Calculated properties

When the transition state of the gas-phase protolysis Cu(dmap)2 + CH3OH → Cu(CH3O)(dmap) + Hdmap (doublet path; Hdmap: 1-dimethylamino-2-propanol, dmap: 1-dimethylamino-2-propoxide) is calculated with ωB97X-D3(BJ), the H-O distance (forming bond) is 1.11 Å and the H-O Mayer bond order (forming bond) is 0.64.

We ran hybrid DFT (HSE06) on C_O close to the interface of the a-SiO₂/a-InGaZnO₄ heterostructure, model no. 2 (at a depth of 1.9 Å in amorphous InGaZnO₄ from interface 1) (remark: one site in one model; shallow levels aren't counted; includes a wider rearrangement of the stack) and found that its stable charge across the gap of amorphous InGaZnO4 is 6 e.

When an O atom (in C5HF6O2; bonded to C; accepting an H bond from O) of reacted hexafluoroacetylacetone (enol) (split into C5HF6O2 (on Hf) and H (on O)) on aminated m-HfO₂(001) with 3.8 bridging NH₂/nm² and 3.8 bridging OH/nm² (areal coverage of 0.95 per square nanometer) is calculated with r2SCAN+rVV10 (remark: the surface is metastable, as it has a lower form; other products may be lower), the bond length O-C is 1.24 Å, the hydrogen-bond length from H to its acceptor (accepted from O) is 1.54 Å and the height above the adsorbate-free surface's top heavy atom is 2.0 Å.

We ran r2SCAN+rVV10 with HSE06 band edges on Pb at the Al position (PbAl) in Al₄Sb₃As (P-43m) (ordered alloy) (remark: spin-orbit coupling matters here, and is left out; this method missed its lab check) and found that its transition level above valence band (+1/0) is 1.00 eV and its transition level below conduction band (+1/0) is 0.42 eV.

We ran r2SCAN+rVV10//rev-vdW-DF2 on the reaction Sc(MeCp)3* → Sc(MeCp)2* + (MeCp)* on Al/Sc-terminated Al3Sc(111) precovered with 15.3 Al per nm² (cell cross-section 2.03 nm^2) (remark: the same calculation in rev-vdW-DF2 missed its lab check on clean surfaces' barriers; the barrier may be too high, as the path starts above the reactants' lowest state; only an estimate, as no saddle converged; the clean surface's value is doubtful) and found that its energy of the transition state less that on the clean surface, both relative to the gas is 0.57 eV.

We ran RPBE//rev-vdW-DF2 on Si₂H₆ decomposition (Si₂H₆* → 2 SiH₃*) on Co/Si-terminated CoSi(100) predosed with 3.4 CO per nm² (cell cross-section 1.17 nm^2) (remark: the clean surface's value is doubtful) and found that its energy of the transition state less that on the clean surface, both relative to the gas is 0.07 eV.

We ran RPBE on r2SCAN geometries on Ni at the B position (NiB) in NbB₂ (P6/mmm) (remark: not checked against measurements) and found that its solution energy (against bulk Ni and bulk B) is 0.09 eV.

We ran r2SCAN with semicore states on an O atom (bonded to 4 Zn at 1.91 to 1.99 Å) in a-InZnO (In:Zn = 2:1) (defect-free, melt-quenched sample 4) (remark: such values missed their lab check; a learned potential made the glass) and found that its quadrupole coupling C_Q of ¹⁷O is -1.09 MHz.

We ran hybrid DFT (HSE06) on Ta at an interstitial site (Taᵢ) in Ga₇AlAs₈ (F-43m) (ordered alloy) (remark: a lower state may be missing; this method missed its lab check) and found that its highest stable charge is 2 e and its lowest stable charge is 0.00 e.

When a surface In atom (bonded to 5 O, and to O of the adsorbate; 1.4 Å below the adsorbate-free surface's top heavy atom; one of 2 alike) beside the adsorbed product of the step OH* + HCOOH → O2CH* + H2O on hydroxylated bixbyite In2O3(111), with 3.4 bridging OH per nm² (coverage 0.56 per nm²) is calculated with PBEsol ΔSCF on r2SCAN+rVV10 geometries (remark: the product may have lower forms), the core-level In 3d5/2 binding-energy shift (relative to the substrate's own line) is 0.15 eV.

When one impact of a neutral 35 eV Ar atom on clean Si(100)-p(2×2) asymmetric-dimer surface after addition of 13.5 F/nm² (perpendicular incidence, path 0.72 Å from F lying 1.0 Å above the top and 1.81 Å from Si lying 0.2 Å below the top, slab temperature 0 K) is calculated with r2SCAN molecular dynamics (remark: not checked against measurements; one trajectory, not a mean), the kinetic energy of the reflected Ar is 0.99 eV, the share of its energy that the reflected Ar keeps is 2.8 %, the exit angle of the reflected Ar (from the normal) is 20 degrees, the scattering angle of the reflected Ar (from its incident direction) is 160 degrees, the kinetic energy of the SiF2 ejected from the front is 0.36 eV and the exit angle of the SiF2 ejected from the front (from the normal) is 23 degrees.

When the complex formed by Ge at the Zr position and Hf at the Zr position (GeZr–HfZr) in m-ZrO₂ (charge -1, spin 1/2, about C1 symmetry, nucleus: Zr with 7 O at 2.04 to 2.28 Å, 3.65 Å from the atom with the most spin) is calculated with DD-PBE0 on HSE06 geometries (remark: this charge is never the stable one; the isotropic part is numerically unsure by about 3 MHz; the isotropic part lacks core polarization), the isotropic ⁹¹Zr hyperfine coupling a is -7.17 MHz.